compound, system, theory, remark, "mean formation energy per adsorbate (8.1 per nm², against Cl2(g)) [eV]", "mean formation energy per adsorbate (9.7 per nm², against Cl2(g)) [eV]"
layer of Cl atoms on the Al/Cu-terminated (001) facet of η2-CuAl (lattice axes ordered b < c < a), simulation cell of 1.23 nm² in the surface plane, rev-vdW-DF2, not checked against measurements; the surface itself rearranges, -2.25, -2.12